Task: estimate the ωB97M-V/C-PCM//B3LYP-D4 result for the aqueous cleavage of the Si-O bond of Si(CH3)3-OSi(OH)3 (a cluster model of a silylated oxide or low-k film) by HO2⁻ (keeping its O-O bond) (3 further explicit waters, etchant at 1 mol/L, associative path) (remark: this method missed its lab check; the change with temperature is unreliable).
Answer: log10 k (Eyring, per bond, k in s⁻¹, 80 °C, 1 M etchant) 1.4

Q: What does r2SCAN+rVV10 give for the etch step (*Si)2(*SiH)SiF + HF(g) + H2O(g) → (*Si)(*SiH)SiF2 + *SiH + H2O(g) (HF breaking the Si-Si back bond, with H2O as the proton's relay; biaxially strained by -2%) on (2×1)-reconstructed Si(100) surface with each dimer atom capped by a single H (1.14 nm² cell)?
A: The outward surface dipole change per cell from before to after the step, with any gas-phase product removed is -0.10 e Å.

Task: estimate the ωB97M-V//ωB97X-D3(BJ) result for the gas-phase dissociative ionization e⁻ + ZnEtBr → ZnEt + Br⁺ + 2 e⁻ (remark: not checked against measurements).
Answer: thermodynamic threshold energy at 0 K 15.74 eV

Task: estimate the rev-vdW-DF2 result for SiCl2I2 adsorbed on Ru/Si-terminated CsCl-type RuSi(110) (remark: this method missed its lab check; some starts fell apart, so it may be short-lived).
Answer: adsorbate binding energy (negative = attractive) -1.09 eV and E_f (vs. HCl(g), SiH₄(g), HI(g), H₂(g)) -3.95 eV

Q: What does PBEsol on r2SCAN+rVV10 geometries give for a free-standing (111) film of 5 cation layers cut from polar orthorhombic (Pca21) ZrO2 (polar axis c, at +3% biaxial strain, with 1 × (OH⁻ added on the positive face and H⁺ added on the negative face) per 49 Å² cell) (remark: not checked against measurements; sensitive to the arrangement of H)?
A: The E_vac(P+ face) − E_vac(P− face) is 0.72 eV.

Task: estimate the r2SCAN+rVV10 result for the reaction benzotriazole → C6H4N3* + H* (by N-H scission) on a-HfO₂ (6.7 OH/nm²) (1.19 nm² cell) (remark: not checked against measurements; one patch of a glass that a learned potential made).
Answer: final-state energy with products adsorbed, relative to reactants at infinite separation -1.56 eV

Task: estimate the vdW-DF2 result for EtI adsorbed on bare Cu(111) (coverage 1.14 per nm², intact) (remark: the same calculation in r2SCAN+rVV10 missed its lab check).
Answer: electronic adsorption energy ΔE_ads, exothermic negative -0.44 eV

Q: What does ωB97X-D3(BJ) give for gaseous RuFCl3⁻ (quartet, anion of: trichlorofluororuthenium)?
A: The zero-point energy correction is 0.145 eV, the smallest harmonic wavenumber is 26 1/cm and the highest harmonic frequency is 589 1/cm.

Task: estimate the r²SCAN result for a free-standing (100) nanofilm (thickness 2.37 nm) of Mo (molybdenum) in Im3̄m, #229 (15 atomic layers).
Answer: N(E_F) 0.621 states/(eV atom)

Task: estimate the r2SCAN ΔSCF on r2SCAN+rVV10 geometries result for a Si atom (in C6H18N3Si; bonded to 3 N, and to Ni of the surface) of reacted SiH(NMe2)3 (split into C6H18N3Si (on Al and Ni) and H (on Ni)) on bare NiAl(110) (coverage 1.08 per nm²) (remark: not checked against measurements; other products may be lower).
Answer: core-level Si 2p3/2 binding-energy shift (relative to Si bonded to H and 3 N in gaseous SiH(NMe2)3, after adding the adsorbate-free surface's work function) -0.32 eV, initial-state part of the Si 2p3/2 shift (relative to Si bonded to H and 3 N in gaseous SiH(NMe2)3, after adding the adsorbate-free surface's work function) 2.33 eV and final-state (screening) part of the Si 2p3/2 shift (relative to Si bonded to H and 3 N in gaseous SiH(NMe2)3, after adding the adsorbate-free surface's work function) -2.65 eV

Q: What does rev-vdW-DF2 give for the reaction acac* → CH3C(O)CHC(CH2)O* + H* on Si-terminated MnP-type RhSi(011) (axes b < a < c) (acac: acetylacetonate) (remark: not checked against measurements)?
A: The ΔE_r (each adsorbed species calculated separately) is -0.22 eV.

Q: What does HSE give for a H–C defect pair (Hᵢ–C_N) in beta-trisilicon tetranitride (in its lowest form at each charge) (remark: the pair may not be bound; its two charges lie on unlike sites or axes; a charge isn't stable at this strain; not checked against measurements)?
A: The Fermi level above E_V at which the stable charge state changes between +2 and 0, with -2% biaxial strain in the (001) plane is -0.120 eV.